Computed values

When Nb(Zr) in zirconium tantalum oxide (ZrTaO₄) [P-1] (1 in 6) is calculated with DFT (PBEsol), the electronic DOS in a window of about ±0.4 eV centered on the Fermi energy is 0.275 states/eV per atom. We ran DFT (PBEsol) on Er(Ti) in β-Ti₃Au (1 in 24) and found that its electronic DOS in a window of about ±0.4 eV centered on the Fermi energy is 1.277 states/eV per atom, its spin polarization near the Fermi level is -11.45 %, its net magnetic moment of the simulation cell (spin only) is 2.999 Bohr magnetons and its highest spin moment of any atom is 2.615 Bohr magnetons.